{"formula": "monoclinic Ag3 Al3 Co2", "sg": "Cm, #8", "xc": "HSE", "calculated E_gap [eV]": 0.00}
{"formula": "Ruddlesden–Popper K₂NiF₄", "case": "(001) facet, 6.5 Å thick", "xc": "HSE", "remark": "not the ground state; doubtful", "calculated E_gap [eV]": 5.30}
{"formula": "orthorhombic Ga1 In1 S1 Se1", "sg": "Pmn2₁, #31", "case": "(100) facet, 3.9 Å thick", "xc": "HISS", "calculated E_gap [eV]": 2.02}
{"formula": "wolframite-type ScTaO₄", "sg": "P2/c, #13", "case": "(110) facet, 3.7 Å thick", "xc": "r²SCAN", "calculated E_gap [eV]": 4.16}
{"formula": "monoclinic Ga4 In1 N4 Sb1", "sg": "Cm, #8", "xc": "GGA-PBEsol", "calculated E_gap [eV]": 0.00}
{"formula": "YSc2Te4", "sg": "C2/m", "case": "(001) surface, 19.2 Å film", "xc": "GGA-PBEsol", "calculated E_gap [eV]": 0.00}
{"formula": "rhombohedral Ga2 In3 P4 Sb1", "sg": "R3m, #160", "case": "(11-20) facet, 6.2 Å thick", "xc": "vdW-DF3-opt2", "calculated E_gap [eV]": 0.51}
{"formula": "trigonal Ce1 O6 Ti2", "sg": "P-31m, #162", "case": "(11-20) facet, 5.1 Å thick", "xc": "HSE", "calculated E_gap [eV]": 3.53, "experiment": "bulk Ce1 O6 Ti2 (C2/m): band gap 2.7 eV"}
{"formula": "tetragonal P1 Rh3 Y1", "sg": "I4mm, #107", "case": "(100) facet, 5.9 Å thick", "xc": "SG4", "calculated E_gap [eV]": 0.00}
{"formula": "CdZn4Te5", "sg": "Cm", "xc": "sX-LDA", "calculated E_gap [eV]": 1.71}
{"formula": "monoclinic Ge1 Si5", "sg": "P2₁/m, #11", "case": "(010) facet, H-capped slab of thickness 3.9 Å", "xc": "HSE03", "calculated E_gap [eV]": 2.68}
{"formula": "monoclinic ordered PbS₀.₂Te₀.₈", "sg": "C2/m, #12", "xc": "r²SCAN", "calculated E_gap [eV]": 0.97}
{"formula": "DyNiIn2", "sg": "Cmcm", "case": "(001) surface, 3.7 Å film", "xc": "HSE", "calculated E_gap [eV]": 0.00}
{"formula": "Fe3AlSi2", "sg": "P4/mmm", "case": "(110) surface, 7.8 Å film", "xc": "GGA-PBEsol", "calculated E_gap [eV]": 0.00}
{"formula": "tetragonal Ga4 Mn2 Y1", "sg": "I4/mmm, #139", "case": "(101) facet, 8.0 Å thick", "xc": "HSE", "calculated E_gap [eV]": 0.00}
{"formula": "tetragonal Cu1 Ni3", "sg": "P4/mmm, #123", "case": "(110) facet, 8.7 Å thick", "xc": "vdW-DF-cx", "calculated E_gap [eV]": 0.00}
{"formula": "tetragonal Cu2 O1", "sg": "P4₃2₁2, #96", "case": "(100) facet, 3.7 Å thick", "xc": "HISS", "remark": "doubtful: a label or description may not fit the structure that was computed", "calculated E_gap [eV]": 1.78, "experiment": "bulk Cu2 O1 (phase not stated): band gap 2.18 eV (4.2 K, direct, parity forbidden)"}
{"formula": "IrNi5", "sg": "Cm", "xc": "HSE", "calculated E_gap [eV]": 0.00}
{"formula": "Ba3OsRu2Rh3P6", "sg": "F222", "xc": "HSE", "calculated E_gap [eV]": 0.00}
{"formula": "trigonal Bi1 Cl6 Co1 Rb1", "sg": "P312, #149", "case": "(11-20) facet, 13.4 Å thick", "xc": "r²SCAN+rVV10", "calculated E_gap [eV]": 1.41}
{"formula": "rhombohedral Al3 Cu2 Ni2", "sg": "R3m, #160", "case": "(11-20) facet, 5.4 Å thick", "xc": "r²SCAN", "calculated E_gap [eV]": 0.00}
{"formula": "monoclinic Al5 As1 N1 P1 Sb2", "sg": "Cm, #8", "xc": "MN12-SX", "calculated E_gap [eV]": 0.00}
{"formula": "trigonal Bi1 F1 S1", "sg": "P3m1, #156", "xc": "HSE12", "calculated E_gap [eV]": 2.36}
{"formula": "tetragonal Cu1 In1 Sn2", "sg": "P4/mmm, #123", "case": "(110) facet, 9.1 Å thick", "xc": "r²SCAN+SOC", "calculated E_gap [eV]": 0.00}
{"formula": "rhombohedral Ga1 Ni2 Y1", "sg": "R-3m, #166", "xc": "PBEsol+DMFT", "calculated E_gap [eV]": 0.00}
{"formula": "Al1 Cu2", "case": "thin (10-10)-oriented layer, approximately 11 Å thick, {211} in cubic notation, with platinum replacing the outermost aluminum", "xc": "HSE", "calculated E_gap [eV]": 0.00}
{"formula": "orthorhombic Mg1 Rh1 Zr1", "sg": "Pnma, #62", "case": "(100) facet, 11.1 Å thick", "xc": "LDA", "calculated E_gap [eV]": 0.00}
{"formula": "rhombohedral Ca3 Ge2 Ni7", "sg": "R-3m, #166", "xc": "GGA-PBEsol", "calculated E_gap [eV]": 0.00}
{"formula": "orthorhombic Ba1 N1 O1 Y1", "sg": "Pca2₁, #29", "case": "(100) facet, 3.6 Å thick", "xc": "r²SCAN", "calculated E_gap [eV]": 1.23}
{"formula": "tetragonal Al1 Cs1 Te2", "sg": "I4/mcm, #140", "case": "(101) facet, 13.9 Å thick", "xc": "HSE", "calculated E_gap [eV]": 3.03}
{"formula": "In1 Ti3", "case": "thin (10-10)-oriented layer, approx. thickness 10 Å, Sn instead of the outermost In", "xc": "PBEsol+DMFT", "calculated E_gap [eV]": 0.00}
{"formula": "orthorhombic As1 Cu3 S4", "sg": "Fmm2, #42", "xc": "HSEsol", "calculated E_gap [eV]": 0.74, "experiment": "As1 Cu3 S4 (phase not stated): band gap 1.24 eV (298 K)"}